- LiAlW4Si7N16 [R3m]: r2SCAN Λ50 at 300 K (phonon BTE, r2SCAN) 336.7 nm, Tr(κL)/3 of the isotopically pure material at 300 K (BTE, r2SCAN functional) 102.23 W m-1 K-1, four-phonon contribution to the total scattering rate of heat-carrying phonons at 300 K (BTE, r2SCAN) 1.7 %
- CsInSb4(11-2) [C2]: r²SCAN+rVV10 (remark: may be polar) specific surface energy 0.38 J/m2
- V3WS6 [P6322]: HSE06 calculated minimum vertical gap between the valence and conduction bands 1.03 eV
- TiNbRu4Ga2 [P4/mmm]: PBEsol formation enthalpy -0.56 eV per atom
- Pt3Cu2ZnH2 [P4/mmm], temperature: 300: self-consistent phonons (a learned potential corrected by r²SCAN, on DFT's structure as the potential relaxed it when warm) lowest static phonon frequency in the supercell at 300 K (SCPH, r2SCAN-corrected potential) 29 cm^-1, lowest static phonon frequency among unit-cell-doubling modes at 300 K from SCPH using an r²SCAN-corrected interatomic potential 29 cm^-1, static ω(Γ) of the lowest optical branch at T = 300 K (SCPH, ML potential corrected to r2SCAN) 52 cm^-1, σ^A (300 K, SCPH, r²SCAN-corrected MLIP, incl. zero-point motion) 0.49, volume at 300 K from SCPH with an r2SCAN-corrected machine-learned potential 11.18 A^3/atom, vibrational free energy at 300 K from SCPH with an r2SCAN-corrected potential -0.4 meV/atom
- LiScSi [Pnma]: r2SCAN bulk modulus B0 64 GPa
- TaReB [Pmma], (301) surface: r2SCAN specific surface energy 3.66 J/m2
- CuHgO2 [I41/a], temperature: 300: Boltzmann equation in PET-OMat, on a structure that the potential relaxed and DFT didn't wave-like tunneling fraction of κL at 300 K from the Boltzmann transport equation with a machine learning potential 7.00 %, fraction of the scattering of heat-carrying phonons arising from four-phonon (4ph) processes at 300 K in a Boltzmann transport calculation with a machine learning interatomic potential (MLIP) 11.0 %, phonon mean free path at 50% cumulative lattice thermal conductivity at 300 K (BTE, machine-learning potential) 19.3 nm, aa component of the lattice thermal conductivity tensor at 300 K (phonon Boltzmann equation, ML interatomic potential) 4.11 W m-1 K-1, MLIP-BTE κl ∥ b at 300 K 4.11 W m-1 K-1, κL along c at 300 K (MLIP-BTE) 3.43 W m-1 K-1
- ThBiSb [I4/mmm]: r²SCAN+rVV10 modulus of rigidity (G) 32 GPa, E 84 GPa
- SrCo12B6 [R-3m]: r2SCAN total magnetic moment per atom 0.54 μ_B/atom
- GaAlTe5 [Cm]: r²SCAN+rVV10 formation enthalpy -0.33 eV per atom
- BaY2S4 [Pnma]: HSEsol low-frequency dielectric constant 13.6